Q: What does AK13 give for Al₃As₆Ga₂In in P3m1 (+1.6% [112̄0] uniaxial strain, lateral dimensions fixed)?
A: The calculated smallest direct gap is 1.321 eV.

Task: estimate the PET-OMAD-S (machine-learned potential) result for CdPbRb₂Te₄ in I4̄2m (remark: without LO-TO splitting).
Answer: highest zone-center phonon 156 cm⁻¹

Q: What does r2SCAN+rVV10 give for AsS₂ in P3̄m1?
A: The formation energy is -0.05 eV per atom.

Q: What does HSE give for As₃In₄Na₄P in P1?
A: The volume is 26.6 Å³ per atom.

Q: What does GGA-PBEsol give for Al₅IrTa₂ in C2/m?
A: The volume is 15.6 Å³ per atom.

Q: What does r²SCAN give for CaGa₂MgNi in P4/mmm (remark: doubtful: it includes the strain energy of another functional's geometry)?
A: The formation energy is -0.30 eV per atom.

Q: What does HSE give for GaMg₂Ru in P6₃/mmc?
A: The calculated band gap is 0.00 eV.

Q: What does HSE06+D3 give for C₃Te₈ in P1̄ (external pressure of 1 GPa)?
A: The calculated band gap is 0.72 eV.

Q: What does r²SCAN give for C₃N₃V₂W₄ in P3m1?
A: The bulk modulus is 368 GPa.

Q: What does PBEsol+DMFT give for MoSe₆Te₂Zr₃ in P3m1 (external pressure of 4.5 GPa)?
A: The largest lasting moment of a d shell in the paramagnet is 0.296 μB, the largest instantaneous moment of a d shell is 1.907 μB and the mass enhancement of the quasiparticles is 1.107.

Q: What does GGA-PBEsol give for VAu2 in Cmcm (+3.6% biaxial strain in the (010) plane)?
A: The density of states within about 0.4 eV of the Fermi level is 0.948 states/eV per atom, the largest spin moment on one atom is 1.983 μB, the energy relative to the unstrained cell is 39.22 meV/atom and the mean in-plane stress, positive in tension is 9.863 GPa.

Q: What does mBEEF give for TaPt3Se8 in C2/m (at 4 GPa)?
A: The density of states within about 0.4 eV of the Fermi level is 0.296 states/eV per atom.

Q: What does r²SCAN give for Ge₂Rh in Fm3̄m?
A: The volume is 17.0 Å³ per atom.

Q: What does r²SCAN give for Cs3SeO4F in I4/mcm (remark: doubtful)?
A: The hole mass (harmonic mean over directions) is 3.793 m_e.

Task: estimate the GGA-PBEsol result for HfO₆SrTi₂ in P6̄m2 (with the lattice vectors of SrAl₂HfO₆).
Answer: density of states within about 0.2 eV of the Fermi level 0.843 states/eV per atom, spin polarisation near the Fermi level 83.99 % and largest spin moment on one atom 0.789 μB

Q: What does PET-OMAD-S (machine-learned potential) give for BiTi in P2₁3?
A: The formation energy is -0.24 eV per atom.

Task: estimate the GGA-PBEsol result for gold (Au) in P6/mmm.
Answer: calculated band gap 0.00 eV
In the lab, Au (phase not stated) shows a band gap of 0 eV (a metal, no gap).

Task: estimate the LDA result for Zr3Au2In in P4/mmm (+1% uniaxial strain along [001]) (remark: doubtful).
Answer: energy relative to the unstrained cell 0.541 meV/atom

Task: estimate the r²SCAN result for Sc7BiO4Te8 in I4mm.
Answer: volume 23.7 Å³ per atom

Q: What does PET-MAD-S 1.6 (machine-learned potential) give for Sr2PdCd in P4/mmm?
A: The elastic constant C44 is 17.35 GPa, the Poisson's ratio (Hill average) is 0.302, the longitudinal speed of sound in a polycrystal is 3.212 km/s, the transverse speed of sound in a polycrystal is 1.710 km/s and the elastic Debye temperature is 185.6 K.

Q: What does rVV10 give for MoPt2Se5Te in P3m1?
A: The volume is 23.0 Å³ per atom.

Task: estimate the WC result for In2Sc3AlN6 in Pm.
Answer: hole mass (harmonic mean over directions) 0.437 m_e

Q: What does GGA-PBEsol give for Fe5Pt3 in I-4m2?
A: The density of states within about 0.2 eV of the Fermi level is 1.008 states/eV per atom, the spin polarisation near the Fermi level is -35.33 % and the largest spin moment on one atom is 2.868 μB.

Q: What does HSE give for Cd4Ag4Bi3Sb in I4mm (on the lattice of Mg4Ag4Bi3Sb)?
A: The density of states within about 0.4 eV of the Fermi level is 0.278 states/eV per atom.

Q: What does rVV10 give for In₂Pb₂Po₂S₃ in P3̄m1?
A: The formation energy is -0.41 eV per atom.

Q: What does LDA give for Re₃Se₄Te₂ in P3m1 (external pressure of 3 GPa)?
A: The density of states within about 0.2 eV of the Fermi level is 0.900 states/eV per atom.

Q: What does HSE give for NiPd₂Si₄ in C2/m?
A: The calculated band gap is 0.00 eV.

Q: What does GGA-PBEsol give for Co₆IrRu in Pmm2?
A: The density of states within about 0.2 eV of the Fermi level is 1.087 states/eV per atom, the spin polarisation near the Fermi level is -10.97 % and the largest spin moment on one atom is 1.637 μB.

Task: estimate the LAK result for Zr2SiC in P63/mmc.
Answer: density of states within about 0.2 eV of the Fermi level 0.355 states/eV per atom

Q: What does GFN1-xTB (tight binding) give for AlPd₇ in I4/mmm?
A: The volume is 15.4 Å³ per atom.

Task: estimate the GGA-PBEsol result for RbS₂V in R3̄m.
Answer: magnetic moment 0.50 μB per atom

Q: What does GGA-PBEsol give for Cs3WO8 in I-42m?
A: The reflectance at 589 nm is 8.930 %, the refractive index at 589 nm is 1.852, the extinction coefficient at 589 nm is 0.003, the refractive index at 193 nm is 2.068 and the extinction coefficient at 193 nm is 0.771.